At the r2SCAN+rVV10 level, adsorbed CHF3 on β-Si3N4(0001) terminated with 6.0 F plus 6.0 NH per nm² (coverage 0.67 × 10¹⁴ cm⁻², molecular state) shows a min. nonbonded d(C···F), C in adsorbate, F in surface of 2.93 Å, a maximum change in C–H bond length upon adsorption of -0.003 Å and a maximum change in C–F bond length upon adsorption of 0.003 Å.